DFT results

formula & system & method & remark & result \\
\hline
CHNH2(ads) → CHNH(ads) + H(ads) on Al/Cu-terminated η2-CuAl(001) in the b < c < a axis setting & - & r2SCAN+rVV10//rev-vdW-DF2 & not checked against measurements & energy of reaction with all species adsorbed separately -0.17 eV \\
the reaction CH3OH* → CH2OH* + H* on Ru(0001) precovered with 5.9 CO per nm² & 1.02 nm² cell & rev-vdW-DF2 & not checked against measurements & energy of reaction with all species adsorbed separately -0.11 eV \\
hydroxylated bixbyite In2O3(111), with 3.4 bridging OH per nm² & reaction OH* + AcOH → OAc* + H2O (surface group's replacement), 1.78 nm² cell & RPBE//r2SCAN+rVV10 & not checked against measurements; the product isn't quite the equation's & E(separated products) − E(separated reactants) -0.36 eV; reaction energy to the adsorbed product state, referenced to the separated reactants, before desorption -0.35 eV; energy needed to release the adsorbed product into the gas phase 0.00 eV \\
*Hf(NH3)Br3 → *Hf(NH2)Br3 + *H on the Hf/N-terminated HfN(100) facet & - & rev-vdW-DF2 & this method puts whole depositions too far uphill & energy of reaction with all species adsorbed separately -1.70 eV \\
amorphous Si3N4 slab bearing 4.3 NH2 and 4.3 NH per square nanometer of surface & etch step (*N)2(*NH)Si(NH2) + HF(g) + H2O(g) → (*N)2(*NH)SiF + H2O(g) + NH3(g) (HF replacing NH2, with H2O as the proton's relay), Si site, reactant r(Si-N) = 1.71, 1.71, 1.81, 1.85 Å, rupture of the 1.71 Å bond, A_cell = 1.16 nm² & HSE06-D3(BJ)//r2SCAN+rVV10 & not checked against measurements; its edge-sharing tetrahedra may be unusually reactive; one patch of a glass that a learned potential made; one site of one small amorphous model; the surface is metastable, as it has a lower form & net energy change from isolated reactants to isolated products -0.89 eV; E(adsorbed products) − E(separated reactants) -1.86 eV; desorption energy E_des of both gas-phase products 0.97 eV \\
decomposition of CH4* to CH3* + H* over Al/Co-terminated CoAl(110) in the presence of coadsorbed Al(CH3) (6.6 nm⁻²) & 0.91 nm² surface supercell & RPBE//rev-vdW-DF2 & not checked against measurements; the layer rearranges into a higher form than its reference, and a lower one may exist & energy of reaction with all species adsorbed separately 1.58 eV \\
reaction TaCp2* → Ta(cyclo[CCHCHCHCH])(Cp)* + H* on N-terminated ε-TaN(10-11) & - & RPBE//rev-vdW-DF2 & this method puts whole depositions too far uphill; an adsorbate's ring lies on the surface, and has nearly left its metal & energy of reaction with all species adsorbed separately -1.03 eV \\
sphalerite-structure ZnS(110), one H2S for every top Zn, with one third split into SH plus H & etch step *Zn + *SH + HF(g) + H2O(g) → *Zn-F + H2O(g) + H2S(g) (HF turning SH into H2S, with H2O as the proton's relay), surface unit cell of 1.22 nm² & r2SCAN+rVV10 & not checked against measurements; the product is barely a minimum; the reference surface relaxed to a lower form & reaction energy to the adsorbed products, referenced to the separated reactants, excluding desorption -0.10 eV \\
SiH2Cl2* dissociation into SiHCl2* and H* on Si-terminated Mo3Si(110) with 8.9 preadsorbed Cl atoms per nm² & 1.35 nm² surface supercell & RPBE//rev-vdW-DF2 & not checked against measurements; it may split as it lands; the layer rearranges into a higher form than its reference, and a lower one may exist & energy of reaction with all species adsorbed separately 2.18 eV \\
dissociation SiH3Cl* → SiH2Cl* + H* on the mixed Ni/Si-terminated NiSi(111) surface precovered with 1.9 dmap per nm² & 1.54 nm² cell, dmap: 1-dimethylamino-2-propoxide & rev-vdW-DF2 & not checked against measurements; the layer rearranges into a lower form than its reference; the layer has a lower arrangement that the search missed & energy of reaction with all species adsorbed separately -0.90 eV \\
fluorinated rutile GeO2(110), with 5.6 terminal F and 5.6 bridging F per nm² & etch step *GeF2 + *O + HF(g) + HF(g) → *GeF2-F + *O-H + HF(g) (HF splitting its H-F bond over GeF2 and O, with a second HF as the proton's relay), at a site with one Ge that starts bonded to O at 1.84, O at 1.84, O at 1.86, O at 1.86, F at 1.92 and F at 1.92 Å, 1.07 nm² cell & HSE06-D3(BJ)//r2SCAN+rVV10 & not checked against measurements; other bonds change too; sensitive to the slab's thickness; the product isn't quite the equation's & net energy change from isolated reactants to isolated products 1.30 eV; E(adsorbed products) − E(separated reactants) 1.10 eV; energy required to desorb the volatile reaction product 0.20 eV \\
the reaction SiH4* + Cl* → SiH3* + HCl* on Si-terminated NiSi2(111) precovered with 9.5 Cl per nm² & 1.15 nm² cell & rev-vdW-DF2 & not checked against measurements; the surface itself rearranges; the layer rearranges into a higher form than its reference, and a lower one may exist & energy of reaction with all species adsorbed separately 0.63 eV \\